First-principles data

rhombohedral LuGaO3 [R-3, #148] was studied in DFT-r2SCAN, where its shear modulus of elasticity equals 71 GPa and its Young's modulus E equals 189 GPa.
Within r2SCAN+rVV10, Cs2In2Sb2As [P21/c] is found to have a shear modulus of elasticity of 14 GPa and a Young's modulus E of 34 GPa.
Within r2SCAN+D4, tetragonal Pr7O8Te2 [P-4m2, #115] is found to have a shear modulus of elasticity of 35 GPa and a Young's modulus E of 91 GPa.
Within DFT-r2SCAN, rhombohedral CeTh6ZrO16 [R-3m, #166] is found to have a shear modulus of elasticity of 92 GPa and a Young's modulus E of 239 GPa.
LiNiSi [P4/nmm] was studied in DFT-r2SCAN, where its shear modulus of elasticity equals 27 GPa and its Young's modulus E equals 69 GPa.
Within DFT-PBEsol, tetragonal Ta2PtC2 [I4/mmm, #139] is found to have a shear modulus of elasticity of 160 GPa and a Young's modulus E of 407 GPa.
NiAs-type NiTe [P6_3/mmc, #194] was studied in DFT-r2SCAN, where its shear modulus of elasticity equals 34 GPa and its Young's modulus E equals 85 GPa.
orthorhombic MgRhP [Pnma, #62] was studied in DFT-r2SCAN, where its shear modulus of elasticity equals 59 GPa and its Young's modulus E equals 157 GPa.